Computed values

Ir4RhAl5 [P4/m] by r2SCAN → volume 13.4 Å³ per atom
orthorhombic BeCdSeTe [Pmm2], (100) biaxial strain, ε = +1.5% by PET-MAD-S 1.6 (machine-learned potential) → volume 25.9 Å³ per atom
Mg4RhAg [P4/mmm] by r2SCAN → volume 18.0 Å³ per atom
SiSn [Cm] by PET-MAD-S 1.6 (machine-learned potential) → volume 26.9 Å³ per atom